r²SCAN run on Y3Ni2Al7 (space group R-3m) finished: mean interband ε2 from 800 to 2500 nm = 25
r²SCAN run on Ni3Rh8 (space group C2/m) finished: nearest neighbours (Ni–Rh) = 2.56 Å, nearest neighbours (Rh–Rh) = 2.61 Å
r²SCAN run on MoNiIr2 (space group Pmmn) finished: quadrupole coupling size (Ni) = 10.5 MHz, highest NQR line (Ni) = 5.83 MHz
HSE run on AcSSe (space group P21/c) finished: calculated least direct gap = 1.95 eV, calculated band gap with spin-orbit coupling = 0.74 eV, calculated least direct gap with spin-orbit coupling = 1.95 eV
r²SCAN run on Pt9Sb2Zn (space group P4/mmm) finished: permittivity at 633 nm (ε1) = 15, permittivity at 633 nm (ε2) = 37
r²SCAN run on Ga5Rh (space group Cmcm) finished: permittivity at 633 nm (ε1) = -1.2, permittivity at 633 nm (ε2) = 26
r²SCAN run on LaZnB5O10 (space group P21/c) finished: bulk modulus = 160 GPa
r²SCAN run on Be4TcTi (space group F-43m) finished: magnetisation = 0.028 T, spin polarisation at Fermi level = -11 %
r2SCAN+rVV10 run on Cs2PuO2Br4 (space group C2/m) finished: magnetic moment = 0.22 μB/atom
r²SCAN run on C15 HfW2 (space group Fd-3m) finished: bulk modulus = 232 GPa
r2SCAN+rVV10 run on AgCl8Pb2Sr (space group P2/m) finished: absorption of a small sphere in water (400 to 700 nm) = 4.5 μm²/μm³, absorption of a small sphere in water (700 to 1350 nm) = 6.5 μm²/μm³
r²SCAN run on CuS3ScSr (space group P21/m) finished: electron density of states mass = 1.1 m_e, effective density of conduction states at 300 K = 2.8e+19 per cm³, distance to the next conduction band = 0.45 eV, hole mass = 1.3 m_e, hole density of states mass = 2.8 m_e, effective density of valence states at 300 K = 1.2e+20 per cm³
r²SCAN run on RhIr2Pt (space group P4mm) finished: states at Fermi level with spin-orbit coupling = 1.02 per eV per atom, cohesive energy with spin-orbit coupling = 5.81 eV/atom
r2SCAN+U shifted to the HSE06 gap run on MgO10V4 (space group Pmm2) finished: calculated onset above band gap = 0.46 eV, onset of direct absorption at 10 per μm = 3.96 eV, direct absorption at 589 nm = 1.2 per μm, efficiency of an ideal solar cell 0.5 μm thick by direct absorption = 8.4 %
r²SCAN run on Nb2RhAu (space group P4/mmm) finished: reflectance (450 nm) = 54 %, reflectance (550 nm) = 64 %, reflectance (633 nm) = 64 %, reflectance (650 nm) = 64 %
r2SCAN+rVV10 run on Cl6GaMgSc (space group P-31c) finished: mean Bader charge (Mg) = 1.74 e, mean Bader charge (Sc) = 2.02 e, mean Bader charge (Ga) = 0.80 e, mean Bader charge (Cl) = -0.76 e